Calculated properties

According to r2SCAN meta-GGA, γ-GeMg₂O₄ ((001) biaxial strain, ε = +0.75%) has an electron effective mass m* of 0.34 m₀.
At the DFT-LDA level, 1T-S₂Sn shows an electron effective mass m* of 0.36 m₀.
According to DFT-LDA, alpha-B ((10-10) biaxial strain, ε = -0.8%) has an electron effective mass m* of 2.04 m₀. Experimentally, unstrained B (β-rhombohedral, R-3m) has an electron mass of 4.5 m_e.
According to DFT (PBE), antifluorite Na2Se [Fm-3m] (at 1 GPa) has an electron effective mass m* of 0.24 m₀.
At the LAK level, ordered Sc₀.₇₅Al₀.₂₅N [I4/mmm, No. 139] ((001) biaxial strain, ε = -0.5%) (remark: doubtful) shows an electron effective mass m* of 0.30 m₀.
At the DFT (PBE) level, rhombohedral perovskite KNbO₃ ((0001) biaxial strain, ε = -2.25%) shows an electron effective mass m* of 0.63 m₀.
According to revPBE+D3(BJ), rutile O₂Sn [P4₂/mnm, No. 136] ((001) biaxial strain, ε = -1.5%) has an electron effective mass m* of 0.14 m₀. Experiment gives unstrained O2Sn (P42/mnm) an electron mass of 0.3 m_e (density-of-states).
According to DFT (PBEsol), akimotoite (MgO₃Si) [R-3, No. 148] (external pressure of 6 GPa) has an electron effective mass m* of 0.40 m₀.
According to GLLB-SC, cubic AlP (+1% uniaxial deformation along [001]) has an electron effective mass m* of 0.33 m₀.
At the DFT (PBEsol) level, c-BP (under biaxial strain of +2.4% in the (001) plane, other dimensions fixed) shows an electron effective mass m* of 0.32 m₀. Experiment gives unstrained BP (zincblende, F-43m) an electron mass of 0.67 m_e (300 K).
At the DFT (PBE) level, BAlN2 [P-4m2] shows an electron effective mass m* of 0.42 m₀.
At the r2SCAN meta-GGA level, rock-salt BaS [Fm-3m] (+0.5% biaxial strain in the (001) plane) (remark: doubtful) shows an electron effective mass m* of 0.45 m₀.